Simulation summary

| compound | symmetry | system | functional | remark | result |
|---|---|---|---|---|---|
| amorphous In-Ga-Zn oxide (In:Ga:Zn = 2:3:1) | - | In atom (bonded to 5 O; to 6 O without the defect; 2.85 Å from the defect) at interstitial H (charge +1; as a hydroxyl; nearest metals Ga at 2.5 Å, In at 2.7 Å, In at 2.9 Å, Zn at 3.1 Å and Ga at 3.1 Å) | LAK on r2SCAN geometries | such values missed their lab check, which had only other elements; a learned potential made the glass | ¹¹⁵In NQCC (C_Q) 278 MHz |
| cubic CuBe | Pm-3m, cubic | shear plane (110), shear direction [001], remaining stresses zero | GGA-PBEsol | the same calculation in r2SCAN missed its lab check; in r2SCAN an instability sets in before the peak | ideal shear strength (ISS) taken as the first peak in true stress 18.0 GPa |
| a-GaZnO (Ga:Zn = 1:1) | - | O atom (bonded to 2 Ga and 1 Zn at 1.85 to 2.01 Å), sample 7, generated by quenching, no defect introduced | LAK on r2SCAN geometries | such values missed their lab check; a learned potential made the glass; the sign means little, as η is near 1 | ¹⁷O quadrupole coupling C_Q (eQV_zz/h) 4.34 MHz |
| (10-10) surface of AlN with one F bonded to each surface Al and one H bonded to each surface N | - | recoil ejection of AlF from the surface, center-of-mass impulse on AlF along the outward normal, with its Al atom 1.56 Å below the highest atom and 3 Al-N bonds to the substrate, cell area 0.93 nm², T = 0 K | RPBE on r2SCAN geometries | not checked against measurements | energy to remove a neutral AlF fragment to infinity without any relaxation 7.90 eV |